Calculated properties

pristine GaAs(110), etch step ClF3(g) → ClF (on 1 As) + 2 F (each on 1 Ga) (ClF3 breaking its Cl-F bond), 1.35 nm² slab model by r2SCAN+rVV10 (remark: not checked against measurements; a lower product lies off this path) -> reaction energy (from the separated reactants to the product) -4.11 eV
α-quartz SiO2(10-10) with 7.6 vicinal silanols per nm², surface O atom (bonded to H and Si, and to Al of the adsorbate; donating an H bond to O; level with the adsorbate-free surface's top heavy atom) beside intact adsorbed AlMe2Cl, coverage 0.76 × 10¹⁴ cm⁻² by PBEsol ΔSCF on r2SCAN+rVV10 geometries (remark: its lab check passed, but had no case like this) -> core-level O 1s binding energy (from the vacuum level of the adsorbate-free surface, calibrated to one measured line) 539.02 eV, core-level O 1s binding-energy shift (relative to the substrate's own line) 0.94 eV
amorphous InGaZnO4 with 6.9 OH per nm², band of the O-H stretch of weakly hydrogen-bonded OH bonded to Ga (one mode per cell) at the reacting site before the step O-H* + O-SiH2(NHtBu)* → (O)2SiH2* + tBuNH2 (earlier: SiH2(NHtBu)2 binds at O-H and loses NHtBu as tBuNH2), 1.2 nm² cell by GGA-PBEsol (remark: one small patch, and a learned potential made the glass) -> mean length of the stretching bonds 0.973 Å
amorphous indium-zinc oxide (5:1 In:Zn), Zn atom (bonded to 5 O at 2.01 to 2.27 Å), quenched, defect-free, sample ID 3 by HSE06 on r2SCAN geometries (remark: such values missed their lab check; a learned potential made the glass) -> quadrupole coupling C_Q of ⁶⁷Zn 12.7 MHz